r2SCAN run on Cs2Te3 in Immm, neutral Cs interstitial, 35-atom cell finished: calculated width of the largest electronic gap close to EF = 0.671 eV, calculated energy separation between the highest filled and lowest empty states = 0.000 eV
PBEsol run on K2OsBr6 in C2/m, (110) surface plane, film thickness 17.6 Å finished: density of states N(E) averaged over approximately EF ± 0.2 eV = 0.579 states/eV per atom, spin polarization ratio near the Fermi energy = -99.00 %, largest single-site spin moment (m_max) = 1.270 μB
rev-vdW-DF2 run on In7As5Sb2 in C2/m finished: density of states N(E) averaged over approximately EF ± 0.4 eV = 0.516 states/eV per atom
HSE06 run on BaTiBi3 in P63/mmc, (10-10) surface, 13.0 Å film finished: calculated E_gap = 0.0 eV
HSE06 run on CeSi2 in I41/amd finished: density of states N(E) averaged over approximately EF ± 0.2 eV = 0.914 states/eV per atom
PET-OMAD-S (machine-learned potential) run on Mg3Ir2RhGa3 in P-62m, (10-10) surface plane, film thickness 12.6 Å finished: surface energy σ = 1.6 J/m²
r2SCAN run on Ag2Cu7 in R-3, Pd_Cu center (next to 6 Ag and 6 Cu), sublattice concentration 1/28 finished: energy of substitution = -0.4 eV
RS-DDH run on rhombohedral Bi2Se3, Sb_Bi center, sublattice concentration 1/14 finished: calculated width of the largest electronic gap close to EF = 0.662 eV, calculated energy separation between the highest filled and lowest empty states = 0.662 eV; vs experiment: undoped Bi2Se3 (rhombohedral, R-3m): band gap 0.3 eV (single crystal)
vdW-DF2 run on Ti6CoNi5 in C2/m (remark: doubtful: it includes the strain energy of another functional's geometry) finished: formation energy = -0.4 eV per atom
HSE06 run on TiFe2Al5 in I4/mmm, (100) surface plane, film thickness 3.9 Å finished: spin polarization ratio near the Fermi energy = 11.43 %, largest single-site spin moment (m_max) = 2.867 μB
r2SCAN run on YNi2Ga in P63/mmc finished: cell length a = 4.110 angstrom, c lattice constant = 8.914 angstrom
HSE06 run on IrPt2Sn4 in R-3m, (11-20) surface, 10.6 Å film finished: density of states N(E) averaged over approximately EF ± 0.2 eV = 0.370 states/eV per atom
PBEsol run on La8PdSn2 in C2/m finished: smallest interatomic separation = 2.898 angstrom
r2SCAN run on LaAgOSe in P4/nmm, neutral V_Ag center, calculated in a cell of 32 atoms finished: mean outward displacement of first-shell atoms from the defect site = -0.101 angstrom, maximum host-atom displacement = 0.182 angstrom
HSE06 run on CuGe2P3 in Imm2, (010) surface, 11.3 Å film finished: calculated E_gap = 0.0 eV; vs experiment: bulk CuGe2P3 (phase not stated): band gap 0.9 eV (298 K)
r2SCAN run on InPS3Se in P1 finished: formation energy = -0.5 eV per atom
r2SCAN+rVV10 run on FrPbCO3F in P-6m2 finished: formation energy = -1.9 eV per atom
r2SCAN run on NbRhPt3 in Cmcm, (001) surface plane, film thickness 7.7 Å finished: mean nearest-neighbour (NN) spacing = 2.641 angstrom, film thickness (nucleus to nucleus) = 5.742 angstrom, smallest interatomic separation = 2.593 angstrom
r2SCAN run on NbV4Pt5 in P4/mmm, (110) surface, 7.6 Å film finished: vacuum work function = 4.8 eV
r2SCANh run on Fr2AsOF5 in I4mm, neutral V_F center (site 1 of 2), calculated in a cell of 36 atoms finished: calculated energy separation between the highest filled and lowest empty states = 2.409 eV, net magnetic moment of the simulation cell (spin only) = 1 μB, largest single-site spin moment (m_max) = 0.152 μB
r2SCAN run on Hf2Ge in I4/mcm, Ti_Hf center, sublattice concentration 1/16 finished: cell length a = 6.572 angstrom, c lattice constant = 5.258 angstrom, avg. dopant–NN distance (15 neighbors) = 3.175 angstrom, volume change per atom = -0.861 %
EAM (force field) run on PtPdCu2 in Fm-3m, (110) surface plane, film thickness 6.3 Å finished: surface energy σ = 1.9 J/m²
GW (G0W0 from r2SCAN) run on InGaP2 in Pmc21, (010) surface plane, film thickness 13.9 Å finished: calculated E_gap = 2.1 eV; vs experiment: bulk Ga0.5In0.5P (alloy, F-43m): band gap 1.9 eV (298 K, direct, random alloy (disordered Ga/In))
MS0 run on TaVSi in P4/nmm, (100) surface plane, film thickness 12.3 Å finished: density of states N(E) averaged over approximately EF ± 0.2 eV = 0.643 states/eV per atom